The recoil ejection of Cl from the surface of initially clean Si(100)-p(2×2) (asymmetric dimers) with 5.1 Cl/nm² added (outward normal impulse on an outermost chlorine atom bound to 1 surface silicon atom, 1.18 nm² simulation cell at 0 K) was studied in r²SCAN+rVV10 on r²SCAN geometries (remark: the same calculation in r2SCAN missed its lab check on differences between elements' cohesive energies), where its neutral Cl removal energy at frozen geometry equals 4.18 eV.